Simulation summary

- monoclinic ZrO2 in #14, F(i)-F(O) associate, charge -1, spin 1/2, on the O site with 3 Zr at a mean 2.09 Å, about C1 symmetry, nucleus: Zr with 7 O at 2.05 to 2.21 Å, 4.08 Å from the atom with the most spin: HSE (remark: hardly checked against measurements for such a metal; much of the isotropic part may be the PAW potential's error; the isotropic part is numerically unsure by about 3 MHz; the orbital term is left out, and may be large; the isotropic part lacks core polarization) principal ⁹¹Zr hyperfine value (smallest in size) -5.05 MHz, principal ⁹¹Zr hyperfine value (middle in size) -6.15 MHz, principal ⁹¹Zr hyperfine value (largest in size) -7.24 MHz
- reaction Ni(CH3CH(CH2)NC(CH3)NCH(CH3)CH3)(iPr-amd)* → Ni(iPr-amd)* + CH3CH(CH2)NC(CH3)NCH(CH3)CH3* on Ni/Si-terminated NiSi(010) (axes b < a < c), iPr-amd: N,N'-diisopropylacetamidinate: harmonic transition-state theory on RPBE//rev-vdW-DF2 (remark: the surface itself rearranges; may include a sideways shift of the top layer, which this method favours; no saddle, as the path falls straight to the products) log10 of the forward rate constant in s⁻¹ (200 °C) 11.4, log10 of the forward rate constant in s⁻¹ (300 °C) 11.6, log10 of the forward rate constant in s⁻¹ (400 °C) 11.7